hybrid DFT (HSE06) gives the F2OPb2(100) surface (P42/nmc) (8.2 Å film) an electron affinity of 2.49 eV.
HSE06+D3 predicts that S5TeW3 (Cm) has a lattice constant a of 5.530 Å, a lattice constant b of 9.576 Å, a lattice constant c of 6.814 Å, a density of 8.007 g/cm³, a mean distance to the nearest neighbour of 2.425 Å and a β of the conventional cell of 105.2 °.